First-principles data

According to DD-PBE0 on HSE06 geometries, a Co substitutional on Si in 4H-SiC (4H polytype, charge -1, spin 2, on the hexagonal site of Si, about Cs symmetry, nucleus: C with 4 Si at 1.87 to 1.89 Å, 4.75 Å from the atom with the most spin, mean of 4 alike) (remark: the ground state is unsure) has an isotropic ¹³C hyperfine coupling a of 1.93 MHz, an axial ¹³C hyperfine coupling b (A∥ = a + 2b) of 0.69 MHz and a net spin on the atom (in its Voronoi cell) of 0.019 electrons.